First-principles data

At the DFT-r2SCAN level, GaNi6Sn [No. 187] shows an average Bader charge of Ni of -0.16 e, an average Bader charge of Ga of 0.42 e and an average Bader charge of Sn of 0.56 e.
At the r2SCAN+rVV10 level, HgIn4P4S [No. 160] shows an average Bader charge of Hg of 0.46 e, an average Bader charge of In of 0.99 e, an average Bader charge of P of -0.91 e and an average Bader charge of S of -0.76 e.
According to DFT-r2SCAN, Cr8Cu3Se16Zn [No. 160] has an average Bader charge of Cu of 0.50 e, an average Bader charge of Zn of 0.83 e, an average Bader charge of Cr of 1.25 e and an average Bader charge of Se of -0.77 e.
According to DFT-r2SCAN, Ni3Pd3Sn2 [No. 47] has an average Bader charge of Ni of -0.04 e, an average Bader charge of Pd of -0.45 e and an average Bader charge of Sn of 0.73 e.
At the r2SCAN+rVV10 level, C4H8Br2CdO4Pb2 [No. 2] shows an average Bader charge of Pb of 1.36 e, an average Bader charge of Cd of 1.23 e, an average Bader charge of H of 0.02 e, an average Bader charge of C of 0.50 e, an average Bader charge of O of -1.19 e and an average Bader charge of Br of -0.65 e.
According to r2SCAN+rVV10, Bi2In4Mg [No. 65] has an average Bader charge of Mg of 1.49 e, an average Bader charge of In of -0.01 e and an average Bader charge of Bi of -0.72 e.
At the DFT-r2SCAN level, AgAs2Pd8 [No. 12] shows an average Bader charge of Pd of -0.08 e, an average Bader charge of Ag of 0.09 e and an average Bader charge of As of 0.26 e.
At the r2SCAN+rVV10 level, C15H24Cl2FeN24O8 [R3] shows an average Bader charge of Fe of 1.30 e, an average Bader charge of C of 0.55 e, an average Bader charge of O of -1.05 e, an average Bader charge of N of -0.43 e, an average Bader charge of H of 0.11 e and an average Bader charge of Cl of 3.26 e.
According to DFT-r2SCAN, Al3FeSc12 [No. 65] has an average Bader charge of Sc of 0.94 e, an average Bader charge of Fe of -2.64 e and an average Bader charge of Al of -2.35 e.
According to DFT-r2SCAN, FeRh2 [Cmmm] has an average Bader charge of Fe of 0.69 e and an average Bader charge of Rh of -0.34 e.
At the r2SCAN+rVV10 level, K2NaLiSe2 [Ibam] shows an average Bader charge of K of 0.78 e, an average Bader charge of Na of 0.81 e, an average Bader charge of Li of 0.88 e and an average Bader charge of Se of -1.62 e.
According to DFT-r2SCAN, Y2Ru5GeB2 [P4/mbm] has an average Bader charge of Y of 1.61 e, an average Bader charge of Ru of -0.48 e, an average Bader charge of Ge of -0.04 e and an average Bader charge of B of -0.40 e.
At the DFT-r2SCAN level, Ba2Pt3RhSb4 [No. 115] shows an average Bader charge of Ba of 1.31 e, an average Bader charge of Rh of -0.55 e, an average Bader charge of Pt of -1.03 e and an average Bader charge of Sb of 0.26 e.
At the DFT-r2SCAN level, FeHfNi4 [No. 216] shows an average Bader charge of Hf of 1.67 e, an average Bader charge of Fe of 0.29 e and an average Bader charge of Ni of -0.49 e.
According to DFT-r2SCAN, AuBi4Pd15 [No. 123] has an average Bader charge of Pd of -0.17 e, an average Bader charge of Au of -0.21 e and an average Bader charge of Bi of 0.69 e.
At the DFT-r2SCAN level, Hg2Yb [No. 191] shows an average Bader charge of Yb of 1.40 e and an average Bader charge of Hg of -0.70 e.
At the DFT-r2SCAN level, MoO6PdSr2 [No. 12] shows an average Bader charge of Sr of 1.63 e, an average Bader charge of Pd of 0.92 e, an average Bader charge of Mo of 2.84 e and an average Bader charge of O of -1.17 e.
According to DFT-r2SCAN, LaNi6Zn6 [No. 71] has an average Bader charge of La of 1.44 e, an average Bader charge of Ni of -0.34 e and an average Bader charge of Zn of 0.10 e.
At the r2SCAN+rVV10 level, ordered Hg0.5Cd0.5Se [No. 8] shows an average Bader charge of Hg of 0.44 e, an average Bader charge of Cd of 0.81 e and an average Bader charge of Se of -0.62 e.
At the DFT-r2SCAN level, CoFe2V [No. 216] shows an average Bader charge of V of 0.98 e, an average Bader charge of Fe of -0.20 e and an average Bader charge of Co of -0.58 e.
At the DFT-r2SCAN level, Au4BiGa3Sr2 [No. 115] shows an average Bader charge of Sr of 1.46 e, an average Bader charge of Au of -0.99 e, an average Bader charge of Ga of 0.32 e and an average Bader charge of Bi of 0.07 e.
At the DFT-r2SCAN level, LaNiS3Sc [No. 11] shows an average Bader charge of La of 1.79 e, an average Bader charge of Ni of 0.22 e, an average Bader charge of Sc of 1.78 e and an average Bader charge of S of -1.27 e.
At the DFT-r2SCAN level, hexagonal Laves phase GdOs2 shows an average Bader charge of Gd of 1.51 e and an average Bader charge of Os of -0.76 e.
According to DFT-r2SCAN, Lu4O4Se3 [No. 38] has an average Bader charge of Lu of 2.13 e, an average Bader charge of O of -1.42 e and an average Bader charge of Se of -0.94 e.